RuVCoGa [F-43m], on the lattice of RuFeCoGa
functional: hybrid DFT (HSE06)
calculated energy gap: 0.0 eV

HgN4H8Cl2 [C2/m]
functional: LAK
calculated energy gap: 3.5 eV